| Crystal | Space group | System | Method | Result |
|---|---|---|---|---|
| PdPt2Ta | Pmmn, no. 59 | +1.6% biaxial strain parallel to (001) | DFT (r2SCAN) | cell volume per atom 16 A^3/atom |
| SnBi2PtO6 | R3, no. 146 | - | DFT-PBEsol | formation energy per atom -1.0 eV atom⁻¹ |